Crystal & Space group & Case & Theory & Remark & Result \\
\hline
a-In-Ga-O (cation ratio In:Ga = 2:1) & - & O atom (bonded to 2 In and 2 Ga; 2.66 Å from the defect) at an O vacancy holding one H (charge +1; as H on metal; the missing O was bonded to 2 In and 1 Ga; nearest metals In at 1.9 Å, Ga at 2.0 Å, In at 2.5 Å, In at 3.4 Å and In at 3.4 Å) & HSE06 on r2SCAN geometries & such values missed their lab check; a learned potential made the glass & ¹⁷O quadrupolar coupling constant C_Q 1.73 MHz \\
polar orthorhombic (Pca21) ZrO2 with Sn on 6.25% of the cation sites & - & (001) film at 0% biaxial strain, one quasi-random Zr30Sn2O64 cell, uniform polarization reversal with oxygen crossing the cation planes, through Pbcm & r2SCAN+rVV10 & not checked against measurements & barrier height for polarization switching 131.9 meV per formula unit; energy of the switched state relative to the initial state, with the dopant sites unchanged 0.2 meV per formula unit; ferroelectric polarization P$_s$ along c, half of the total reversal 2P_s 68.6 μC/cm² \\
reaction TaCp2N* → TaCp2* + N* on N-terminated ε-TaN(10-11) & - & - & RPBE//rev-vdW-DF2 & an adsorbate's ring lies on the surface, and has nearly left its metal; the saddle has no imaginary mode on a rigid slab; the barrier may be far too high, as the path may not begin at the reactant's lowest pose & activation barrier relative to the adsorbed reactant 1.85 eV \\
a-In-Zn-O (cation ratio In:Zn = 1:2) & - & O atom (bonded to 3 In and 1 Zn at 2.00 to 2.17 Å), defect-free, melt-quenched sample 7 & LAK on r2SCAN geometries & such values missed their lab check; a learned potential made the glass & ¹⁷O quadrupolar coupling constant C_Q 1.45 MHz \\
wurtzite AlN & P6$_3$mc, #186 & nearest-neighbor $\mathrm{Zr_{Al}}$–$\mathrm{Mg_{Al}}$ pair, charge -1, spin 1/2, about Cs symmetry, nucleus: Al with 4 N at 1.83 to 1.90 Å, 3.13 Å from the atom with the most spin, mean of 2 alike & r2SCAN on HSE06 geometries & the isotropic part lacks core polarization & a$_{iso}$(²⁷Al) 8.29 MHz; ²⁷Al anisotropic hyperfine constant b (A∥ = a + 2b) 1.06 MHz \\
adatom–rest-atom Si(111)(2×2) dosed from the pristine state to 3.9 adsorbed HCl per nm² & - & A = 1.53 nm² per surface cell & r2SCAN+rVV10 & a rebuilt layer, which a real surface needn't reach; this method missed its lab check on level shifts & E$_{VBM}$ − E$_{vac}$ for the upper half of the slab -5.46 eV; local LUMO energy in the slab's upper half (vacuum level as zero) -4.20 eV \\
OH/H$_2$O-terminated GaN(0001) (3:1, one adsorbate on each top Ga atom) & - & adsorbed product of the step O-H* + SiH3(NiPr2) → O-SiH3* + HNiPr2, surface coverage 0.95 nm⁻² & r2SCAN on r2SCAN+rVV10 geometries & the slab has an unscreened polarization field; the surface is metastable, as it has a lower form; the product may have lower forms & vacuum level (VL) shift due to the adsorbate, referenced to the adsorbate-free surface 0.11 eV \\
amorphous indium gallium zinc oxide with an atomic ratio of In:Ga:Zn = 1:3:2 & - & hydroxyl's H at an O vacancy holding two H (charge +2) & LAK on r2SCAN geometries & such values missed their lab check, which had only other elements; a learned potential made the glass; some sites include a lasting rearrangement of the glass & ²H C_Q magnitude (mean of 8 sites) 0.245 MHz; ²H C_Q magnitude (min. of 8 sites) 0.194 MHz; ²H C_Q magnitude (max. of 8 sites) 0.285 MHz; standard deviation (1σ) of the magnitude of the ²H quadrupolar coupling constant C_Q over 8 sites 0.038 MHz \\
ZrO$_2$, polar orthorhombic Pca21 structure, O sublattice 3.12% vacant with no charge compensation & - & (001) thin film, ε$_{biaxial}$ = +2%, Zr$_{32}$O$_{62}$ supercell, coherent switching by interchange of the polar and spacer layers & r2SCAN+rVV10 & not checked against measurements; an electronic state is unsure; a structure wasn't relaxed in its final electronic state & energy of the switched state relative to the initial state, with the dopant sites unchanged 18.0 meV per formula unit \\
I adatom on Si-terminated tetragonal MoSi$_2$(112) at an I precoverage of 5.6 nm⁻² & - & lateral cell area: 1.24 nm² & RPBE//rev-vdW-DF2 & the same calculation in rev-vdW-DF2 missed its lab check on clean surfaces; the surface itself rearranges; the layer rearranges into a higher form than its reference, and a lower one may exist & adsorption energy, with more negative values meaning stronger binding -0.69 eV; change in adsorption energy relative to the clean surface (positive = weaker binding) 1.63 eV \\
O_i defect in amorphous Ga-Zn oxide, cation ratio Ga:Zn = 1:5 & - & - & DD-PBE0 & a learned potential made the glass; not checked against measurements; it may sooner change its charge at most sites; a lower hop is often missed & standard deviation over sites of the lowest single-hop barrier (charge 0, the O-O bond passes to another pair of O) 0.32 eV \\
intact Si–N bond close to the Si$_3$N$_4$/polar-face Al$_{0.25}$Ga$_{0.75}$N interface & - & 1.1 Å into the amorphous Si3N4 from interface 2, the N face, (000-1), of Al0.25Ga0.75N against Si3N4, total charge 0, reaction: Si-N + HF → Si-F + H-N & r2SCAN & one path at one site in one model; the bonds that change differ from those named; may include a change elsewhere in the stack; only H's modes are counted, with one too many at the saddle; not checked against measurements & forward-barrier shift from zero-point motion with hydrogen -0.024 eV; ΔZPE of the forward barrier for D -0.017 eV; zero-point shift of the backward barrier, protium -0.067 eV; zero-point energy correction to the reverse barrier for deuterium -0.047 eV; zero-point energy correction to the reaction energy, with hydrogen 0.042 eV; change in reaction energy due to zero-point energy, deuterated 0.030 eV \\
ordered Hf$_{0.5}$Zr$_{0.5}$O$_2$ & Pc, #7 & nearest-neighbor $\mathrm{Y_{Hf}}$–$\mathrm{N_{O}}$ pair, polar orthorhombic phase, Hf and Zr in alternate (001) planes, charge 0, on the O site with 2 Zr at 2.04 to 2.16 Å and 1 Hf at 2.13 Å, atom: Y with 7 O at 2.17 to 3.02 Å and 1 N at 2.40 Å, part of the defect & PBEsol ΔSCF on r2SCAN geometries & such values missed their lab check, which had only other elements & ΔE$_B$(Y 3d) relative to Y_Hf (q = -1) 0.15 eV \\
GaInO$_4$Zn & - & O knock-on, layered, Ga/Zn-ordered, axes b < a < c, PKA bonded to 1 Ga and 3 In, 182-atom supercell, 0 K, recoil ~3° off [100], 62° from the closest bond direction, impact parameter 0.9 Å to the In atom 3.9 Å ahead, single trajectory, recoil energy 14.3 eV & PBEsol on r2SCAN geometries & not checked against measurements; may depend on the k-points and the cell's size & stored energy of the relaxed damage 4.97 eV \\
CH$_3$I adsorbate on a Si/Ti-terminated (131) slab of C54-type TiSi$_2$ (bulk axes a < b < c) & - & - & detailed balance with unit sticking on rev-vdW-DF2 & this method missed its lab check on binding energies & log10 of the thermal desorption rate constant k$_{des}$ in s⁻¹ at 200 °C 4.3; log10 of the thermal desorption rate constant k$_{des}$ in s⁻¹ at 300 °C 6.1; log10 of the thermal desorption rate constant k$_{des}$ in s⁻¹ at 400 °C 7.4 \\
amorphous indium gallium zinc oxide with an atomic ratio of In:Ga:Zn = 1:1:2 & - & O atom (bonded to 2 Ga and 1 Zn; 3.14 Å from the defect) at an O vacancy holding one H (charge -1; as H on metal; the missing O was bonded to 2 Ga and 1 Zn; nearest metals Ga at 1.5 Å, Ga at 1.7 Å, Zn at 2.1 Å, Zn at 3.2 Å and Zn at 3.4 Å) & r2SCAN & not checked against measurements; a learned potential made the glass; metals trap two of the electrons, and in HSE06 such forms are almost never as stable as charge +1; without the cell's charged background, about 0.2 eV higher per unit of positive charge; with the core hole its sign may differ & initial-state O 1s core-level binding energy shift relative to the O average in the defect-free film 0.57 eV; initial-state O 1s core-level shift (CLS) from the same atom's binding energy in the pristine structure 0.01 eV \\